Simulation summary

RPBE//rev-vdW-DF2 predicts that N2 adsorbed on θ-CuAl2(101) (Al/Cu-terminated) (remark: the same calculation in rev-vdW-DF2 missed its lab check) has an E_ad (negative = bound) of 0.03 eV and a ΔE_f [NH3(g)/H2(g) reference] of 1.64 eV.
rev-vdW-DF2 predicts that CH3NC(CH3)NCH2 adsorbed on Ru(10-15) with an Si precoverage of 17.7 nm⁻² (surface cell area 1.35 nm²) (remark: this method missed its lab check on clean surfaces; an adsorbed state may be short-lived; the layer is metastable) has an E_ad (negative = bound) of -3.58 eV and an adsorption energy penalty vs. the clean surface (positive = weaker binding) of 0.16 eV.
rev-vdW-DF2//r2SCAN+rVV10 predicts that CoCp2 adsorbed on bare In0.5Ga0.5As(110) (coverage 0.69 per nm², intact) (remark: the same calculation in r2SCAN+rVV10 missed its lab check; the alloy is an ordered stand-in) has an energy of adsorption, negative when adsorption is favorable of -0.90 eV.
rev-vdW-DF2 gives CO adsorbed on Mo(110) with an C precoverage of 11.6 nm⁻² (surface cell area 1.12 nm²) (remark: this method missed its lab check on clean surfaces; the surface itself rearranges; the layer rearranges into a lower form than its reference; the search may have missed a lower arrangement of the layer; may include a further rebuilding of the surface) an E_ad (negative = bound) of -1.80 eV and an adsorption energy penalty vs. the clean surface (positive = weaker binding) of 0.17 eV.
ωB97M-V//r2SCAN+rVV10 predicts that BCl3 adsorbed on GaAs(110), with one OH on each top Ga and one H on each top As (coverage 0.74 per nm², intact) (remark: not checked against measurements; the surface is metastable, as it has a lower form; at best metastable, as a reacted form is lower in r2SCAN+rVV10) has an energy of adsorption, negative when adsorption is favorable of -1.81 eV.
rev-vdW-DF2 gives SiH2I2 adsorbed on Si-terminated Mo3Si(110) precovered with 5.9 I per nm² (surface cell area 1.35 nm²) (remark: this method missed its lab check on clean surfaces) an E_ad (negative = bound) of -0.39 eV.
r2SCAN+rVV10//rev-vdW-DF2 predicts that CH3CH(CH3)OH adsorbed on Rh(111) precovered with 1.3 hfac per nm² (1.57 nm² cell, hfac: hexafluoroacetylacetonate) (remark: the same calculation in rev-vdW-DF2 missed its lab check on clean surfaces; the slab's lower magnetic state isn't used) has an E_ad (negative = bound) of -1.57 eV.
r2SCAN+rVV10//rev-vdW-DF2 gives C2H6 adsorbed on the Al-terminated NiAl(100) surface (remark: the same calculation in rev-vdW-DF2 missed its lab check) an E_ad (negative = bound) of -0.18 eV and a ΔE_f [CH4(g)/H2(g) reference] of 0.62 eV.